First-principles data

magnesium mercury zinc sulfide (MgHg₂Zn₃S₆) [Cm] by DFT-LDA => hole mass (harmonic mean over directions) 0.352 m_e
Ca₂AuO₂Cl [R3̄m], biaxial ε∥ = +1%, (0001) plane by rSCAN (remark: doubtful) => hole mass (harmonic mean over directions) 7.284 m_e
perovskite KZnF3 [Pm-3m], +2.4% biaxial strain in the (110) plane, other dimensions held by DFT (PBEsol) (remark: doubtful) => hole mass (harmonic mean over directions) 1.153 m_e
HfZr3Se12 [Cm], -1.5% uniaxial strain along [010] by r2SCAN+D3(BJ) => hole mass (harmonic mean over directions) 0.500 m_e, energy relative to the unstrained cell 2.199 meV/atom, uniaxial stress, positive in tension -1.992 GPa